Computed values

With r2SCAN+rVV10+SOC, we obtain for HgCs2GeSe4 (space group I-42m) (-3.6% uniaxial strain along [110]) a volume of 31.5 Å³ per atom.

With r2SCAN+rVV10, we obtain for GeSb2S2Te2 (space group R3m) a volume of 27.1 Å³ per atom.

Calculations on ordered VTa0.5Nb0.5C2 (space group P2/m) with r²SCAN yield a mean distance from the V site to its 6 nearest neighbours of 2.124 Å.

With LDA, we obtain for Li4OI2 (space group I4/mmm) a lowest optical phonon at the zone centre (negative if imaginary) of 67.67 cm⁻¹, a mean electronic relative permittivity of 4.345, a long-wavelength refractive index (mean over directions) of 2.085 and a birefringence (extraordinary less ordinary index) of -0.003.

With r²SCAN, we obtain for NiTeSe (space group Pmn21) a density of states within about 0.2 eV of the Fermi level of 0.544 states/eV per atom, a Drude plasma energy (mean over directions) of 3.818 eV and a resistivity times mean free path, ρλ (mean over directions) of 16.92 10⁻¹⁶ Ω m².

Calculations on intermetallic In7Sn2 (space group P-31m) with HSE12s yield a volume of 26.8 Å³ per atom.

With PBEsol, we obtain for the nickel lead oxide NiPbO3 (space group R-3) a volume of 14.6 Å³ per atom.

With vdW-DF-cx, we obtain for the barium iridium cobalt boride BaIrCoB2 (space group I-4m2) a volume of 16.0 Å³ per atom.

With MVS, we obtain for ordered Mg0.5Hg0.5SiP2 (space group I-4) (remark: doubtful) a hole mass (harmonic mean over directions) of 0.411 m_e.

Calculations on the lanthanum aluminum silicide La2Al3Si (space group Pmm2) with SevenNet-0 (machine-learned potential) yield a bulk modulus of 64 GPa.

When HgSe (sphalerite, F-43m) is measured, the formation enthalpy is -58.6 kJ/mol, or -0.304 eV/atom. Calculations on wurtzite mercury selenide (space group P63mc) with r²SCAN yield a formation energy of -0.25 eV per atom.

Calculations on intermetallic Li2RuIn (space group F-43m) with r²SCAN yield a formation energy of -0.04 eV per atom.